Computed values

Formula & Symmetry & Theory & Result \\
\hline
WMo & P-1 & r2SCAN & states at Fermi level with spin-orbit coupling 0.43 per eV per atom \\
Mg4Pt7Si6 & Im-3m & r2SCAN & states at Fermi level with spin-orbit coupling 0.18 per eV per atom; cohesive energy with spin-orbit coupling 4.97 eV/atom \\
monoclinic CoPt$_{2}$ & Cm, monoclinic & r2SCAN & states at Fermi level with spin-orbit coupling 0.79 per eV per atom; cohesive energy with spin-orbit coupling 5.01 eV/atom \\
orthorhombic CrIrTe & Cmcm, orthorhombic & r²SCAN+rVV10 & states at Fermi level with spin-orbit coupling 0.47 per eV per atom \\
Ba5Ga2Bi & I4/mcm & r2SCAN & states at Fermi level with spin-orbit coupling 0.44 per eV per atom \\
tetragonal CaCu$_{6}$Sn$_{2}$ & P4/mmm, tetragonal & r2SCAN & states at Fermi level with spin-orbit coupling 0.33 per eV per atom \\
cubic TaFe$_{4}$Au & F-43m, cubic & r2SCAN & states at Fermi level with spin-orbit coupling 1.02 per eV per atom \\
tetragonal AgMg$_{2}$SnSe$_{4}$ & I-42m, tetragonal & r²SCAN+rVV10 & states at Fermi level with spin-orbit coupling 0.31 per eV per atom \\
orthorhombic YIrH$_{5}$ & Immm, orthorhombic & r2SCAN & states at Fermi level with spin-orbit coupling 0.06 per eV per atom; cohesive energy with spin-orbit coupling 3.71 eV/atom \\
hexagonal Hf$_{2}$NiAs$_{2}$ & P6$_{3}$/mmc, hexagonal & r2SCAN & states at Fermi level with spin-orbit coupling 0.11 per eV per atom \\
tetragonal SrMgPt$_{2}$Zn & I-4m2, tetragonal & r2SCAN & states at Fermi level with spin-orbit coupling 0.35 per eV per atom \\
orthorhombic Hf$_{3}$GeB & Cmcm, orthorhombic & r2SCAN & states at Fermi level with spin-orbit coupling 0.49 per eV per atom \\